1. Sb-doped 2H-MoS2 (P63/mmc) with 1% of S sites substituted (3.7×10²⁰ cm⁻³), bulk layered structure, periodically repeated neutral impurities, r2SCAN+rVV10 lattice of the pure host, spin-orbit coupling not included: LAK on r2SCAN+rVV10 geometries (remark: not checked against measurements) ratio of free-hole concentration to dopant concentration 1
2. hexagonal gallium nitride, P_N–F_i complex, overall spin moment 0 μB when the defect charge is +3, 1 μB when it is +2, metastable arrangement when it is +3: DD-r2SCAN (remark: it has rearranged away from the named sites; one charge is never the lowest (negative U)) (+3/+2) charge transition level above the VBM 0.30 eV, (+3/+2) charge transition level below the CBM 3.39 eV
3. threefold-coordinated Ge with two Si and one Ge neighbours and an unpaired dangling bond, near SiO2 on relaxed Si0.5Ge0.5(001), 0.5 Å into the Si0.5Ge0.5 from interface 2, total charge 0, reaction: Ge• + NH3 → Ge-NH2 + H: HSE06 hybrid DFT (remark: one path at one site in one model; the bonds that change differ from those named; the released atom ends up bonded, not free; not checked against measurements) activation energy for the reverse reaction, Ea,r 0.44 eV
4. the gas-phase ligand exchange RuH3F2 + SiH4 → RuH4F + SiH3F: PBE0-D3(BJ)//ωB97X-D3(BJ) (remark: not checked against measurements) H(products) − H(reactants) at 298 K -125.9 kJ mol⁻¹
5. amorphous In-Ga-Zn-O (In:Ga:Zn = 1:1:2), In atom (bonded to 6 O at 2.10 to 2.29 Å), defect-free, melt-quenched sample 8: LAK on r2SCAN geometries (remark: such values missed their lab check, which had only other elements; a learned potential made the glass) ¹¹⁵In C_Q -152 MHz
6. H_i in a-In-Ga-Zn-O (In:Ga:Zn = 1:3:2), independent structural model 4 with 168 atoms: HISS + transition-state theory with r2SCAN prefactors (remark: a learned potential made the glass; the activation energy is too high, to judge by measurements) log10 D0 (cm²/s), q = +1, 100–400 °C -1.2
7. HCOOH adsorbed on bare Al(111), coverage 0.91 per nm², intact: rev-vdW-DF2 (remark: the same calculation in r2SCAN+rVV10 missed its lab check) energy of adsorption, negative when adsorption is favorable -0.95 eV
8. low-density amorphous InGaZnO4 (5.53 g/cm³), O atom (bonded to 1 Ga and 2 Zn; 2.64 Å from the defect) at an O vacancy with one H 2.2 Å away (charge -1; as H on metal; the missing O was bonded to 2 In and 1 Ga; the metals nearest to the vacant site are In at 1.4 Å, In at 1.9 Å, Ga at 2.9 Å, Zn at 3.0 Å and Ga at 3.1 Å): r2SCAN meta-GGA (remark: not checked against measurements; a learned potential made the glass; it may ionize in a larger cell; metals trap two of the electrons, and in HSE06 such forms are almost never as stable as charge +1; without the cell's charged background, about 0.2 eV higher per unit of positive charge; with the core hole its sign may differ) O 1s XPS binding energy shift (initial-state approximation) referenced to the mean of all O sites in the defect-free film -0.43 eV, initial-state chemical shift of the O 1s XPS binding energy from the same atom's defect-free value -0.37 eV
9. amorphous Ga2O3 (a-Ga2O3), O atom (bonded to 3 Ga; 3.37 Å from the defect) at interstitial H (charge -1; as H on metal; nearest metals Ga at 1.6 Å, Ga at 2.3 Å, Ga at 3.0 Å, Ga at 3.1 Å and Ga at 3.2 Å): LAK on r2SCAN geometries (remark: such values missed their lab check; a learned potential made the glass; usually not the lowest form at this charge) ¹⁷O C_Q 3.89 MHz
10. α-cristobalite SiO2(101) with a single-silanol density of 4.9 nm⁻², band of the bend of OH bonded to Hf and Si (one mode per cell) at the reacting site after the step O-Hf(NEtMe)(OH)2* + H2O → O-Hf(OH)3* + HNEtMe (earlier: Hf(NEtMe)4 binds at O-H and loses NEtMe as HNEtMe, then H2O replaces the grafted group's NEtMe with OH, releasing HNEtMe (twice)), cell area 1.6 nm²: DFT (PBEsol) (remark: not checked against measurements; the product may have lower forms; rough, from few k-points) in-plane infrared intensity Ix + Iy per cell 330 km/mol
11. In-site-doped InGaZnO4 (R3m, Y/(Y + In) = 6.25 at.%, N_Y = 7.7×10²⁰ cm⁻³), crystal with separate Ga and Zn layers, periodically repeated neutral dopants, lattice parameters fixed at the undoped r2SCAN values: r2SCAN meta-GGA (remark: not checked against measurements) ⟨Δa/a⟩ expected on full cell relaxation 0.105 %, c-axis lattice strain upon cell relaxation -0.128 %, relative linear expansion perpendicular to c expected on cell optimization 0.221 %, lattice strain Δa/a0 normalised by the number of dopant atoms per unit volume 1.37 Å3, calculated strain-only band gap change ΔEg on doping -0.006 eV
12. an O vacancy with added N near the interface of amorphous Al2O3 on bixbyite In2O3(001), 2.4 Å into the bixbyite In2O3 from interface 1: HSE06 hybrid DFT (remark: one site in one model; a metastable level; includes a wider rearrangement of the stack; this method missed its lab check) charge-transition level (+2/+1) above the valence band edge of bixbyite In2O3 1.75 eV
13. rock salt ZnO with Li on 8.33% of the cation sites and B on 8.33% of the cation sites, stress-free, one quasi-random Zn40Li4B4O48 cell: DFT (PBEsol) (remark: not checked against measurements) cell length a 4.266 angstrom
14. O transfer to the surface (MoO2Br2* → MoOBr2* + O*) on the Si-terminated Mo3Si(110) slab with a preadsorbed Cl layer of 7.4 atoms nm⁻², surface cell area 1.35 nm²: rev-vdW-DF2 (remark: this method missed its lab check on clean surfaces' barriers; the saddle has no imaginary mode on a rigid slab; the layer rearranges into a higher form than its reference, and a lower one may exist; it binds differently on the clean surface) transition-state energy relative to that on the clean surface, both referenced to the gas phase 1.93 eV
15. bare β-Si3N4(0001), N atom (in C10H29N5Ta; bonded to 2 C and Ta, and to Si of the surface; N-C 1.50 to 1.51 Å, N-Ta 2.25 Å, N-surface Si 1.84 Å) of reacted Ta(NMe2)5 (split into C8H23N4Ta (on N and Si), H (on N) and C2H6N (on Si)), coverage 0.67 per nm²: HSE06 ΔSCF on r2SCAN+rVV10 geometries (remark: not checked against measurements; the surface is metastable, as it has a lower form; other products may be lower) N 1s binding energy shift with respect to N bonded to 2 C and Ta in gaseous pentakis(dimethylamido)tantalum, average of 5 such atoms 2.29 eV
16. gaseous Sb(CF3), name: (trifluoromethyl)antimony: binary-encounter-Bethe (BEB) theory on G0W0 levels//ωB97X-D3(BJ) (remark: not checked against measurements) electron energy E_max at peak ionization cross section 85 eV
17. gaseous trimethylantimony (SbMe3), C atom (bonded to 3 H and Sb; one of 3 alike), single molecule in vacuum: all-electron r2SCAN ΔSCF on r2SCAN+rVV10 geometries (remark: its lab check passed, but lacked some of these elements) C 1s CLS relative to C coordinated to 4 H in an isolated CH4 molecule -1.07 eV
18. MoO2Br2* + H* → MoO2Br* + HBr* step on Si-terminated MoSi2(112) (tetragonal phase) at 7.3 nm⁻² H precoverage, surface cell area 1.24 nm²: harmonic transition-state theory on optB88-vdW//rev-vdW-DF2 (remark: the same calculation in rev-vdW-DF2 missed its lab check on clean surfaces' barriers; the surface itself rearranges; the layer rearranges into a higher form than its reference, and a lower one may exist; may be too fast, as any rise to the separated fragments isn't counted) log10 of the forward rate constant in site⁻¹ s⁻¹ at 200 °C and unit coverages 0.1, log10 of the forward rate constant in site⁻¹ s⁻¹ at 300 °C and unit coverages 2.6, log10 of the forward rate constant in site⁻¹ s⁻¹ at 400 °C and unit coverages 4.4
19. TiO2(001) (anatase, hydroxylated, terminal OH at 4.7 nm⁻²), C atom (bonded to H and 2 N; C-N 1.33 to 1.34 Å) of intact adsorbed 1,2,4-triazole, adsorption density 0.78 nm⁻²: r2SCAN ΔSCF on r2SCAN+rVV10 geometries (remark: the real surface's full reconstruction is left out) C 1s BE (vs. E_vac of the adsorbate-free surface, one-point calibration to experiment) 291.92 eV
20. 4H-silicon carbide, B_C–H_i complex, C(k) site, total magnetization 1 μ_B (q = -1) and 0 μ_B (q = -2): r2SCAN meta-GGA (remark: one charge is never the lowest (negative U); the pair isn't bound at some charges; one vibration describes it poorly; such barriers missed their lab check, and real ones can be far lower) classical barrier to electron trapping by the defect in charge state -1, from configuration-coordinate curves 0.20 eV
21. (110) surface of ZnF2, reaction Zn* + 2 F* + PEt3(g) → Zn vacancy + ZnF2(PEt3)(g) at a top Zn atom (originally bonded to 5 F), 1.65 nm² surface cell: RPBE//r2SCAN+rVV10 (remark: not checked against measurements) overall reaction energy per removed atom 1.00 eV
22. non-crystalline In-Zn oxide of metal composition In:Zn = 5:1, In atom (bonded to 5 O; 3.60 Å from the defect) at interstitial H (charge -1; as a hydroxyl; nearest metals Zn at 2.3 Å, Zn at 2.6 Å, In at 2.7 Å, In at 2.7 Å and In at 3.0 Å): r2SCAN meta-GGA (remark: such values missed their lab check, which had only other elements; a learned potential made the glass; it may ionize in a larger cell; metals trap two of the electrons, and in HSE06 such forms are almost never as stable as charge +1; includes a lasting rearrangement of the glass) ¹¹⁵In C_Q 147 MHz, asymmetry parameter η of the electric field gradient tensor 0.30
23. bare Ru(0001), one impact of a neutral 50 eV Ar atom, incident along the normal, aimed at a point 0.1 Å from the middle of the widest gap between the top atoms, on a line that passes 1.46 Å from Ru at the top and 1.58 Å from Ru at the top, slab at 0 K, depths below the host's highest atom, negative above it: r2SCAN molecular dynamics (remark: one trajectory, not a mean) ΔPE at 0.8 fs -0.03 eV, ΔPE at 5 fs 0.01 eV, ΔPE at 9.2 fs 0.35 eV, ΔPE at 13.4 fs 1.77 eV, ΔPE at 17.8 fs 6.70 eV, ΔPE at 22.6 fs 19.70 eV
24. chlorine incorporated in place of oxygen in an amorphous oxide of In, Ga and Zn in the atomic ratio 2:1:2, averaged over sites: HSE06 (relaxed in HSE06) (remark: a learned potential made the glass; not checked against measurements; some of the neutral vacancies are shallow in r2SCAN, and may ionise in a larger cell) Fermi level, counted upwards from the conduction band minimum, at which the ion takes two electrons and parts into a neutral O vacancy and a distant ion (charge +1) 0.49 eV